Simulation summary

We ran HSE06 on r2SCAN geometries on a Zn atom (bonded to 5 O; 3.78 Å from the defect) at an O vacancy holding two H (charge 0; as two H on metals; the missing O was bonded to 2 In and 1 Ga; nearest metals In at 2.0 Å, Ga at 2.0 Å, In at 2.9 Å, Ga at 3.6 Å and Ga at 3.9 Å) in amorphous InGaZnO4 (remark: such values missed their lab check; a learned potential made the glass; includes a lasting rearrangement of the glass) and found that its C_Q(⁶⁷Zn) is 18.7 MHz.